Compound, Symmetry, Case, measured, Theory, Remark, Result
In3PTe3, Pmn2_1, -, -, r²SCAN, -, volume 33.5 Å³/atom
ordered Mg0.5Hg0.25Cd0.25S, P-4m2, -, -, r2SCAN+rVV10, -, shear modulus 17 GPa; Young's modulus 47 GPa
La3RuGe3, Cmcm, (021) face, -, r²SCAN, -, adsorption energy of whole CH4 in r2SCAN -0.16 eV
DyPdCu4, F-43m, -, -, r²SCAN, 4f levels left out, calculated band gap 0.00 eV
Dy2CoSi2, C2/m, -, -, r²SCAN, -, shear modulus 70 GPa; Young's modulus 170 GPa
SrNiP, P-6m2, -, -, r²SCAN, -, shear modulus 46 GPa; Young's modulus 117 GPa
Mn3Fe, P1, (001) face, -, r²SCAN, -, surface energy 1.84 J/m2
Bi3InTa4O16, P2, -, -, HSE06, -, net moment 0.00 μB/atom
AgHg2InSe4, Cm, -, -, r2SCAN+rVV10, -, volume 28.1 Å³/atom
MgTiN2, R32, -, -, r²SCAN, -, energy of formation -1.56 eV/atom
HfIrZn, Pnma, -, -, r²SCAN, -, energy of formation -0.74 eV/atom
CeMn2Ge4O12, P4/nbm, -, -, r2SCAN+U, -, largest atomic moment 4.21 μB; magnetisation 0.00 T; lead of parallel spins over the best other order -2 meV per magnetic atom
Ta4CoC2, P-3m1, "(0001) face, slab: large", -, RPBE, -, adsorption energy of O by RPBE -2.267 eV
Ni5O8, R-3m, -, -, r²SCAN, -, bulk modulus 134 GPa
β-trimagnesium diarsenide, P-3m1, -, "Mg3As2 (phase not stated): formation enthalpy = -440 kJ/mol (298 K, Knudsen effusion mass spectrometry)", r²SCAN, -, energy of formation -0.76 eV/atom
Tb3WO6(BO3), P6_3, -, -, r²SCAN, -, shear modulus 67 GPa; Young's modulus 174 GPa
Sr15Sc32SnO64, Fmm2, -, -, HSE06, -, calculated band gap 3.06 eV
TaGe2, P6222, (11-21) surface, -, PET-MAD, -, "adsorption energy of whole H2 by a learned potential, which relaxed the structures -0.65 eV"
Zr3Cu4Ge6, I4/mmm, -, -, r2SCAN+rVV10, -, net moment 0.00 μB/atom
SrTi(PO4)2, C2/c, -, -, r²SCAN, -, net moment 0.00 μB/atom
Tb(SeO3)I, Pnma, (010) face, -, band alignment in G0W0 (on r2SCAN's bands), 4f levels left out, ionisation energy by G0W0 at the most stable face 8.16 eV; electron affinity by G0W0 at the most stable face 2.47 eV
Ti3N2, R-3c, (01-12) face, -, the study of adsorption in BEEF-vdW (on RPBE's structures), -, spread of the adsorption energy of H over BEEF-vdW's ensemble 0.06 eV
GdMg2Cu, Cmcm, -, -, r²SCAN, -, energy of formation -0.14 eV/atom
HfPd2, I4/mmm, -, -, r²SCAN, -, volume 16.8 Å³/atom
ScCo3C, Pm-3m, (111) face, -, r2SCAN+rVV10, -, surface energy 2.60 J/m2
La28Pd11Ga, Cm, -, -, r²SCAN, -, density 6.88 g/cm³; energy above competing phases 4 meV/atom; cohesive energy 4.47 eV/atom; states at Fermi level 1.05 per eV per atom
Al5Se8, F-43m, -, -, r²SCAN, -, shear modulus 14 GPa; Young's modulus 38 GPa
terbium trialuminide, R-3m, -, -, r²SCAN, -, energy of formation -0.48 eV/atom
copper(II) orthoarsenate, P-1, -, -, HSE06, -, calculated band gap 3.91 eV
AuHg8As15, Cm, -, -, r2SCAN+rVV10, -, shear modulus 11 GPa; Young's modulus 29 GPa
Nb3AlC, Cmcm, (150) face, -, PBEsol, -, work function 3.97 eV
Os3AlSi2, P4/mmm, neutral Al vacancy defect, -, r²SCAN, -, change of the net moment by a vacancy 0.00 μB